Calculated properties

At the HISS level, PtCo [#2] shows a net magnetization of 1.26 Bohr magnetons per atom. Experimentally, PtCo (L1_0, P4/mmm) has a saturation moment per atom of 0.95 μB (sample only partially ordered, neutron diffraction). At the optB88-vdW level, a Hf_Sc center in InRuZrSc [#99] (1 in every 8 substituted) (remark: doubtful) shows a net magnetic moment of the simulation cell (spin only) of 0.001 Bohr magnetons and a largest atomic spin magnetic moment of 0.000 Bohr magnetons. At the DFT (r2SCAN) level, PbSnRu [#46] shows an E_f of 0.08 eV atom⁻¹. According to r2SCAN+SOC, the (10-11) surface of KTaO3 [R-3] (13.6 Å film) has an electron affinity of 1.30 eV.